First-principles data

## Y5AsSb4 (space group I4/mmm), (100) surface, 8.6 Å film
r2SCAN results
surface energy per unit area: 1.12 J/m2

## hexagonal BaPt3Ni2 (space group P6/mmm), neutral Pt antisite on the Ni site (Pt_Ni), 36-atom cell, from the pure elements
PBEsol results
defect formation enthalpy ΔHf: -0.05 eV

## (001)-oriented orthorhombic Ta8Pt surface (space group Fmmm), 13.6 Å film
HSE06 results
remark: doubtful: it includes the strain energy of another functional's geometry
surface energy per unit area: 3.06 J/m2

## Hf3TiCr2Ir2 (space group I4mm)
MACE-MPA-0 (machine-learned potential) results
incompressibility: 154 GPa

## (10-10)-oriented hexagonal ScTiIr surface (space group P-62m), 9.4 Å film
HSE06 results
calculated E_gap: 0.00 eV

## Mg5Zn (space group R32), (10-10) surface, 9.2 Å film
HISS results
vacuum work function: 3.68 eV

## tetragonal CaLa4Te5 (space group I4/mmm)
r2SCAN+SOC results
electronic density of states near the Fermi level (within about 0.4 eV): 0.593 states/eV per atom

## orthorhombic CdHg3ZnSe5 (space group Imm2)
Stillinger-Weber (force field) results
Hill shear modulus: 22.16 GPa
Hill Young's modulus EH: 58.56 GPa
Poisson's ratio (Voigt–Reuss–Hill average): 0.321
longitudinal wave speed cL in a polycrystal: 3.404 km s⁻¹
vt (polycrystal): 1.748 km s⁻¹
θD from elastic constants: 194.6 K

## monoclinic HfZrTaS6 (space group Cm), freestanding sheet, 1 layer
LDA results
vacuum work function: 5.51 eV

## (10-10)-oriented hexagonal Hf3PdNi2Al3 surface (space group P-62m), 12.0 Å film
PBEsol results
electronic density of states near the Fermi level (within about 0.2 eV): 0.595 states/eV per atom

## triclinic HfZrVTe4Se2 (space group P1)
HSE06+D3(BJ) results
electronic density of states near the Fermi level (within about 0.4 eV): 0.258 states/eV per atom
spin polarisation near the Fermi level: 24.66 %
largest local magnetic moment (spin contribution): 1.927 μB

## rhombohedral K2SrBe2F8 (space group R-3m), Ga replacing Be (Ga_Be), 1 in 8
HSE06 results
a-axis lattice constant: 5.556 Å
lattice constant c: 20.57 Å
average bond length at the dopant site (4 nearest neighbors): 1.897 Å
volumetric strain based on volume per atom: 4.391 %

## Ag2In3Sn2 (space group C2/m), (100) surface, 8.3 Å film
LDA results
remark: doubtful: it includes the strain energy of another functional's geometry
surface energy per unit area: 0.54 J/m2

## trigonal lead iodide (space group P3m1), freestanding sheet, 1 layer
r2SCAN results
remark: doubtful: it includes the strain energy of another functional's geometry
formation enthalpy: -0.91 eV atom⁻¹

## (11-20)-oriented rhombohedral Ti3Ru4Zn surface (space group R-3m), 10.7 Å film
r2SCAN results
electronic density of states near the Fermi level (within about 0.2 eV): 0.610 states/eV per atom

## (101)-oriented tetragonal MgGa2Te4 surface (space group I-42m), 10.7 Å film
HSE06 results
average nearest-neighbour interatomic distance: 2.591 Å
slab thickness d between the centres of the outermost atoms: 9.754 Å
separation of the closest pair of atoms: 2.491 Å

## rhombohedral Ti3VCN3 (space group R3m), O replacing N (O_N) (site 2 of 3), 1 in 12
HSE06 results
remark: doubtful: it includes the strain energy of another functional's geometry
substitutional energy: -2.02 eV

## monoclinic Zr6C5O (space group C2/m), neutral Zr-site vacancy (V_Zr) (site 1 of 2), 36-atom cell
r2SCAN results
average outward displacement of the defect's nearest neighbors: 0.122 Å
maximum atomic displacement in the host lattice: 0.138 Å

## monoclinic Ni4In3Bi3 (space group Pm)
AM05 results
electronic density of states near the Fermi level (within about 0.4 eV): 0.592 states/eV per atom

## triclinic AgCN4H4 (space group P-1), Hg replacing Ag (Hg_Ag), 1 in 4
SevenNet-0+D3(BJ) (machine-learned potential) results
substitutional energy: 0.10 eV

## Y2ScAlN4 (space group C2/m), (010) surface, 8.1 Å film
PET-MAD-S 1.6+D3(BJ) (machine-learned potential) results
surface energy per unit area: 2.60 J/m2

## beta-BaV2P4O14
BEEF-vdW results
largest local magnetic moment (spin contribution): 1.838 μB

## Y3AgIn5 (space group P31m), neutral In vacancy (9-fold site), 27-atom cell, from the pure elements
PBEsol results
defect formation enthalpy ΔHf: 1.23 eV

## monoclinic Ga2S3 (space group Cc), Bi substituting for S (site 2 of 3), 1 in 18
TM results
total spin moment per cell: 1 μB
largest local magnetic moment (spin contribution): 0.390 μB